According to r2SCAN+rVV10, La4Ac2TlIn (space group P4/mmm, #123) (remark: the magnetic order is undecided) has a maximum local magnetic moment of 0.22 μ_B, a magnetic polarization J of 0.08 T, a spin polarization ratio at the Fermi energy (absolute value) of 12 % and an E(lowest non-FM order) − E(FM) of 4 meV per magnetic atom.
According to DFT-r2SCAN, LiPd2CuH (space group P4/mmm, #123) has an atomic volume of 11.1 Å3/atom.
According to Boltzmann equation in PET-MAD, on a structure that the potential relaxed and DFT didn't, calcite-type scandium orthoborate (space group R-3c, #167) (temperature: 300) has a wave-like tunneling fraction of κ_L at 300 K from the Boltzmann transport equation with a machine learning potential of 3 %, a four-phonon scattering rate normalized to the total rate for heat-carrying phonons at 300 K (BTE with MLP force constants) of 6 % and a Λ_50 at 300 K (phonon BTE, MLIP) of 29.0 nm.
At the r2SCAN+rVV10 level, RbAuI3 (space group C2/m, #12) shows a net magnetization of 0.00 μB/atom.
At the DFT-r2SCAN level, Ca2ThS3 (space group C2/m) shows a density of 4.91 g/cm³, a signed distance to the hull of all other phases (positive above) of 114 meV atom⁻¹, a crystal binding energy relative to isolated atoms of 5.37 eV per atom and a DOS at the Fermi level of 0.46 per eV per atom.
According to Boltzmann equation in PET-MAD, on a structure that the potential relaxed and DFT didn't, CsMgF3 (caesium magnesium fluoride) (space group P63/mmc, #194) (temperature: 300) has a wave-like tunneling fraction of κ_L at 300 K from the Boltzmann transport equation with a machine learning potential of 6 %, a four-phonon scattering rate normalized to the total rate for heat-carrying phonons at 300 K (BTE with MLP force constants) of 29 % and a Λ_50 at 300 K (phonon BTE, MLIP) of 13.9 nm.
According to r2SCAN+D4, BiTeBr (bismuth tellurium bromide) (space group P3m1, #156) has a minimum optical vibrational frequency of 70 cm-1, a maximum zone-center phonon frequency with LO-TO splitting of 164 cm-1, a total width of the hyperbolic bands of 51 cm-1 and a lowest polar transverse optical phonon frequency ω_TO of 70 cm-1.
According to DFT-r2SCAN, cubic perovskite BaNbO3 has a lowest plasma energy ħω_p over all polarisations of 4.67 eV, a solar absorptance α_s (flat surface) of 38 %, a localised surface plasmon Q factor (−ε_1/ε_2) for 633 nm light of 3.27, a power reflection coefficient at 633 nm of 74 %, a daylight transmittance at a film thickness of 10 nm of 97 % and a reflectance difference between polarizations at 633 nm of 0 points.
At the G₀W₀@r2SCAN (with r2SCAN's spin-orbit coupling added) level, NaBiS2 (space group C2/c) shows a calculated G0W0+SOC direct band gap of 0.92 eV and a calculated offset of the smallest direct gap above the band gap in G0W0 with SOC of 0.00 eV.
At the DFT-r2SCAN level, LaReSi (space group P4/nmm) shows an atomic volume of 22.2 Å3/atom.
According to PBEsol with the coupling to phonons, CaZrTcH6 (space group F-43m) has a Sommerfeld coefficient of 18.93 mJ/(mol K²).
According to r2SCAN+rVV10, CsCl-type thallous iodide has a lowest optical phonon frequency at Γ of 35 cm-1, a maximum zone-center phonon frequency with LO-TO splitting of 88 cm-1 and an average polar-mode frequency ⟨ω⟩ of 35 cm-1.